[DFT-r2SCAN] Ba2Ga3Ge (P3m1): ρ_calc = 5.42 g/cm^3, atomisation energy per atom = 3.36 eV atom⁻¹, DOS at EF = 0.349 per eV per atom